{"compound": "NiMoB", "space_group": "P4/nbm, no. 125", "method": "HSE", "remark": "doubtful: it includes the strain energy of another functional's geometry", "formation energy [eV/atom]": -0.16}
{"compound": "TaV3Pt12", "space_group": "Fmm2, no. 42", "method": "PET-OMAD-S (machine-learned potential)", "formation energy [eV/atom]": -0.55}
{"compound": "Sc4Pd4SnPb", "space_group": "P4/m, no. 83", "method": "MS0", "formation energy [eV/atom]": -0.94}
{"compound": "Zr2Sn3S5Se5", "space_group": "Cm, no. 8", "method": "PET-OMat-S (machine-learned potential)", "remark": "doubtful: it includes the strain energy of another functional's geometry", "formation energy [eV/atom]": -0.74}
{"compound": "Ca4MgTeS4", "space_group": "Immm, no. 71", "method": "optB88-vdW", "formation energy [eV/atom]": -2.19}
{"compound": "SnGe4Se4Te", "space_group": "R3m, no. 160", "method": "r²SCAN", "formation energy [eV/atom]": -0.17}
{"compound": "SrRu2O6", "space_group": "P63/mcm, no. 193", "method": "WC", "remark": "doubtful: it includes the strain energy of another functional's geometry", "formation energy [eV/atom]": -1.60}
{"compound": "Ca2Zn3", "space_group": "Immm, no. 71", "method": "PET-MAD-S 1.6 (machine-learned potential)", "formation energy [eV/atom]": -0.30}
{"compound": "BiYO3", "space_group": "Pna21, no. 33", "method": "GGA-PBEsol", "formation energy [eV/atom]": -2.46}
{"compound": "Zr3S2Se3Te", "space_group": "Cm, no. 8", "method": "rVV10", "formation energy [eV/atom]": -1.35}
{"compound": "MgPt2In", "space_group": "I4/mmm, no. 139", "method": "HSE", "remark": "doubtful: it includes the strain energy of another functional's geometry", "formation energy [eV/atom]": -0.84}
{"compound": "In2Ge", "space_group": "Fm-3m, no. 225", "method": "WC", "remark": "doubtful: it includes the strain energy of another functional's geometry", "formation energy [eV/atom]": 0.10}
{"compound": "La2Y4Sn3N2", "space_group": "I-4m2, no. 119", "method": "r²SCAN", "formation energy [eV/atom]": -1.19}
{"compound": "InAu2Sb", "space_group": "P-6m2, no. 187", "method": "MACE-MPA-0 (machine-learned potential)", "formation energy [eV/atom]": -0.15}
{"compound": "SrCo2Ga2", "space_group": "I4/mmm, no. 139", "method": "HSE", "remark": "doubtful: it includes the strain energy of another functional's geometry", "formation energy [eV/atom]": 0.03}
{"compound": "ScPtAgIn", "space_group": "F-43m, no. 216", "method": "PET-MAD-S 1.6 (machine-learned potential)", "formation energy [eV/atom]": -0.70}
{"compound": "PtPd3Cu3", "space_group": "R-3, no. 148", "method": "SevenNet-l3i5 (machine-learned potential)", "formation energy [eV/atom]": -0.12}
{"compound": "TaMo8", "space_group": "I4/mmm, no. 139", "method": "r²SCAN", "formation energy [eV/atom]": -0.06}
{"compound": "TaSe2", "space_group": "R-3m, no. 166", "method": "vdW-DF2", "formation energy [eV/atom]": -0.71}
{"compound": "V2MnPd8", "space_group": "C2/m, no. 12", "method": "SevenNet-l3i5 (machine-learned potential)", "formation energy [eV/atom]": -0.24}
{"compound": "CaHOAt", "space_group": "C2/m", "method": "r²SCAN", "formation energy [eV/atom]": -2.02}
{"compound": "CuAu5Sn4", "space_group": "I4, no. 79", "method": "PET-MAD-S 1.6 (machine-learned potential)", "formation energy [eV/atom]": -0.04}
{"compound": "Al4Te3S3", "space_group": "Cm", "method": "GGA-PBEsol", "formation energy [eV/atom]": -0.73}
{"compound": "LaTaN2O", "space_group": "P21/m, no. 11", "method": "r²SCAN+D3(BJ)-ATM", "formation energy [eV/atom]": -2.17}
{"compound": "Pd8Ni3Pt", "space_group": "P1, no. 1", "method": "HSE", "remark": "doubtful: it includes the strain energy of another functional's geometry", "formation energy [eV/atom]": -0.19}
{"compound": "Ti3Ge", "space_group": "Cmcm", "method": "MACE-MPA-0 (machine-learned potential)", "formation energy [eV/atom]": -0.44}
{"compound": "PtCoCu2Al4", "space_group": "I4/mmm, no. 139", "method": "r²SCAN", "formation energy [eV/atom]": -0.50}
{"compound": "LaY2Ga6", "space_group": "R-3m, no. 166", "method": "r²SCAN", "formation energy [eV/atom]": -0.79}
{"compound": "GaB2N3", "space_group": "Amm2, no. 38", "method": "LDA", "remark": "doubtful: it includes the strain energy of another functional's geometry", "formation energy [eV/atom]": -0.99}
{"compound": "SrLaPt2As2", "space_group": "P-3m1, no. 164", "method": "PET-OMat-S (machine-learned potential)", "formation energy [eV/atom]": -1.17}
{"compound": "Mg2TeS", "space_group": "Cm, no. 8", "method": "HSE", "formation energy [eV/atom]": -1.24}
{"compound": "W2P3", "space_group": "C2/m, no. 12", "method": "GGA-PBEsol", "formation energy [eV/atom]": -0.46}